DFT results

- trigonal Si6CGe5 (space group No. 156), ε_biax = +3% in the (0001) plane: GFN1-xTB (tight binding) density of states within about 0.4 eV of the Fermi level 0.104 states/eV per atom, energy relative to the unstrained cell 20.78 meV/atom, mean in-plane stress, positive in tension 5.004 GPa
- cubic CuNi4GaSe8 (space group No. 216): DFT (LDA) density of states within about 0.4 eV of the Fermi level 0.583 states/eV per atom
- rhombohedral MoSn3S8 (space group No. 166): PW91 density of states within about 0.4 eV of the Fermi level 0.478 states/eV per atom
- cubic LiAg2Al (space group No. 225): DFT-PBE density of states within about 0.4 eV of the Fermi level 0.257 states/eV per atom
- WMo2ReS8 (space group P-6m2): GFN1-xTB (tight binding) (remark: doubtful: it relaxed to a cell whose proportions differ from the given one's by over 8%) density of states within about 0.4 eV of the Fermi level 0.209 states/eV per atom
- tetragonal MnFeNi (space group No. 107): DFT-PBE density of states within about 0.4 eV of the Fermi level 1.188 states/eV per atom, largest spin moment on one atom 2.131 μB
- CoPtNi6Si8 (space group Pm): vdW-DF-cx density of states within about 0.4 eV of the Fermi level 0.278 states/eV per atom
- orthorhombic HfNbC2 (space group No. 59): RPBE density of states within about 0.4 eV of the Fermi level 0.298 states/eV per atom